## O interstitial in amorphous In-Ga-Zn-O (In:Ga:Zn = 3:2:1), at a site where it rests at charge 0 as a peroxide ion, with O bonded to In at 2.13 Å, In at 2.27 Å, and O bonded to In at 2.23 Å, In at 2.25 Å, In at 2.34 Å
HISS results
remark: a learned potential made the glass; not checked against measurements, and a related check on crystals missed; one site in one model
charge-state transition level (0/2-) under the CBM: 1.44 eV
charge-state transition level (0/2-) referenced to the VBM: 1.96 eV

## OH-terminated α-cristobalite SiO2(101) bearing 4.9 single Si–OH groups per square nanometer, C atom (in C4H13N2Si; bonded to 3 H and N; one of 4 alike) of the adsorbed product of the step O-H* + SiH(NMe2)3 → O-SiH(NMe2)2* + HNMe2, coverage 0.61 per nm²
r2SCAN on r2SCAN+rVV10 geometries results
remark: the product may have lower forms
Bader atomic charge q(C) in the electronic ground state: 0.40 e
net Bader charge of the core-ionized carbon atom, core-hole charge included: -0.78 e
gain in QTAIM electron population of the adsorbate due to the core hole (exaggerates the charge transfer): 0.08
full span of initial-state C 1s XPS shifts within the set of like atoms (highest − lowest): 0.32 eV